Simulation summary

According to DFT-HSE06, ramsdellite-type TiO2 (uniaxial [010] strain of +3%) has a distance from titanium to the furthest atom in its first coordination sphere of 2.031 Å and a mean transverse strain ε_trans of -0.642 %.
At the DFT-r2SCAN level, Zr2TiCo3Cu6 (space group Fmmm) ((001)-plane biaxial strain: +0.8%) shows a distance from titanium to the furthest atom in its first coordination sphere of 2.711 Å and a lattice strain perpendicular to the (001) planes of -0.867 %.
At the DFT-r2SCAN level, Hf3TiCr2Si4 (space group Amm2) (+1% uniaxial strain along [100]) shows a distance from titanium to the furthest atom in its first coordination sphere of 2.679 Å and a mean transverse strain ε_trans of -0.279 %.
At the DFT-r2SCAN level, Ca4TiN4 (space group P-1) (uniaxial [001] strain of -3%) shows a distance from titanium to the furthest atom in its first coordination sphere of 1.967 Å and a mean transverse strain ε_trans of 1.072 %.
At the DFT-PBEsol level, Ti4Ni4GeSi3 (space group Pm) (uniaxial [100] strain of +1%) shows a distance from titanium to the furthest atom in its first coordination sphere of 3.269 Å and a mean transverse strain ε_trans of -0.269 %.
At the DFT-r2SCAN level, TiPt3Al5 (space group Imm2) shows a distance from titanium to the furthest atom in its first coordination sphere of 2.569 Å.
According to DFT-r2SCAN, TiMoAs2 (space group Pmc21) has a distance from titanium to the furthest atom in its first coordination sphere of 2.947 Å.
At the DFT-r2SCAN level, TiVN2 (space group C2/m) (+0.75% uniaxial strain along [001]) shows a distance from titanium to the furthest atom in its first coordination sphere of 2.154 Å and a mean transverse strain ε_trans of -0.180 %.
At the DFT-r2SCAN level, TiNbRu2Co2 (space group Imm2) ((010)-plane biaxial strain: +0.75%) shows a distance from titanium to the furthest atom in its first coordination sphere of 3.009 Å and a lattice strain perpendicular to the (010) planes of -0.676 %.
According to DFT-r2SCAN, TaTiW4 (space group C2/m) (uniaxial [010] strain of -1.6%) has a distance from titanium to the furthest atom in its first coordination sphere of 2.788 Å and a mean transverse strain ε_trans of 0.458 %.
At the DFT-r2SCAN level, Ti3Al7 (space group C2/m) ((001)-plane biaxial strain: -2.4%) shows a distance from titanium to the furthest atom in its first coordination sphere of 2.882 Å and a lattice strain perpendicular to the (001) planes of 1.410 %.
According to DFT-r2SCAN, Hf2Ti4NiSb (space group Pm) ((100)-plane biaxial strain: -0.8%) has a distance from titanium to the furthest atom in its first coordination sphere of 3.223 Å and a lattice strain perpendicular to the (100) planes of 0.530 %.
According to DFT-r2SCAN, ordered Hf0.2Ti0.8N (space group Immm) has a distance from titanium to the furthest atom in its first coordination sphere of 2.203 Å.
According to DFT-r2SCAN, Ti2WAl2 (space group C2/m) (-1.2% biaxial strain in the (001) plane) has a distance from titanium to the furthest atom in its first coordination sphere of 3.336 Å and a lattice strain perpendicular to the (001) planes of 0.777 %.
At the r2SCAN+D3(BJ) level, Hf2Ti2SnS10 (space group C2/m) ((100)-plane biaxial strain: +0.8%) shows a distance from titanium to the furthest atom in its first coordination sphere of 2.513 Å and a lattice strain perpendicular to the (100) planes of -0.560 %.
At the DFT-r2SCAN level, TiNb6In (space group Amm2) (at 3 gigapascals) shows a distance from titanium to the furthest atom in its first coordination sphere of 3.433 Å and a volume change of -1.854 %.
According to DFT-r2SCAN, TiSiGe (space group P2/c) ((010)-plane biaxial strain: -4.5%) has a distance from titanium to the furthest atom in its first coordination sphere of 3.201 Å and a lattice strain perpendicular to the (010) planes of 1.534 %.
According to DFT-PBEsol, inverse spinel Mg2TiO4 (space group Imma) (+3% biaxial strain in the (001) plane) has a distance from titanium to the furthest atom in its first coordination sphere of 2.027 Å and a lattice strain perpendicular to the (001) planes of -3.598 %.
At the DFT-r2SCAN level, ordered Hf1.5Ti0.5N (space group Amm2) ((001)-plane biaxial strain: +0.5%) shows a distance from titanium to the furthest atom in its first coordination sphere of 2.116 Å and a lattice strain perpendicular to the (001) planes of -0.289 %.
At the DFT-r2SCAN level, TiNi3 (space group Pmmn) shows a distance from titanium to the furthest atom in its first coordination sphere of 2.586 Å.
According to DFT-r2SCAN, Ti4BC (space group Imma) (at 8 gigapascals) has a distance from titanium to the furthest atom in its first coordination sphere of 2.146 Å and a volume change of -5.418 %.
According to DFT-r2SCAN, MgTiCdGa (space group Pmmm) ((010)-plane biaxial strain: -0.5%) has a distance from titanium to the furthest atom in its first coordination sphere of 2.984 Å and a lattice strain perpendicular to the (010) planes of 0.388 %.
At the DFT-r2SCAN level, TiPdGe (space group Pnma) (uniaxial [001] strain of +1%) shows a distance from titanium to the furthest atom in its first coordination sphere of 3.411 Å and a mean transverse strain ε_trans of -0.320 %.
At the DFT-r2SCAN level, Zr2TiMoN4 (space group P2/m) ((100)-plane biaxial strain: -1.5%) shows a distance from titanium to the furthest atom in its first coordination sphere of 2.151 Å and a lattice strain perpendicular to the (100) planes of 1.415 %.